First-principles data

Calculations on the reaction O-TiCl3* + O → O-TiOCl2* + Cl (ligand's substitution by a radical; following O-H* + TiCl4 → O-TiCl3* + HCl; the grafted Ti is bonded to one O and one OH of the surface) on hydroxylated anatase TiO2(001), with 4.7 terminal OH per nm² (1.28 nm² cell) with r2SCAN+rVV10 yield a length of the new Ti-O bond in the product of 1.66 Å.

With r2SCAN+rVV10, we obtain for the reaction O-TiCl3* + H2O → O-TiCl2(OH)* + HCl (co-reactant's ligand exchange; following O-H* + TiCl4 → O-TiCl3* + HCl; the grafted Ti is bonded to one O and two OH of the surface) on hydroxylated α-Al2O3(0001), with 15.3 bridging OH per nm² (1.37 nm² supercell) a length of the new Ti-O bond in the product of 1.83 Å.